DFT results

We ran SevenNet-l3i5 (machine-learned potential) on CoPd3Ni4 in I4/mmm (remark: without LO-TO splitting) and found that its maximum zone-center phonon frequency (no LO-TO splitting) is 230 cm^-1.
We ran r2SCAN+rVV10 on a neutral Sr vacancy in Sr2CaZn3Sn4 in P-4m2 (30-atom cell, from the pure elements) (remark: doubtful: it includes the strain energy of another functional's geometry) and found that its E_f is 3.4 eV.
We ran DFT-PBEsol on PbHg4Se5(100) surface in Imm2 (film 4.4 angstroms in thickness) and found that its electron affinity is 3.9 eV.
We ran DFT-PBEsol on Nb5VW4(101) surface in P4/mmm (film 9.4 angstroms in thickness) and found that its work function φ is 3.9 eV.
We ran DFT (LDA) on the (110) surface of MnPt2Al in P4/mmm (8.0 Å film) (remark: not the ground state) and found that its degree of spin polarisation around EF is -28.43 % and its largest atomic spin magnetic moment is 4.118 μ_B.
When La3YNi14 in R3m is calculated with DFT-r2SCAN, the magnetization M is 0.2 μB/atom.
When a slab cut parallel to the (010) plane of SrMg5In6 (thickness ≈ 7 Å, indexed as {110} in the underlying tetragonal cell, Al substituted for the outermost In) is calculated with DFT-r2SCAN (remark: doubtful), the DOS near EF (about ±0.2 eV) is 0.524 states/eV per atom.
We ran r2SCAN+D3(BJ)-ATM on a neutral Sn vacancy (site 3 of 3) in Sn5Ge11 in P-4m2 (32-atom cell, Sn-rich) (remark: doubtful) and found that its E_f is 1.9 eV.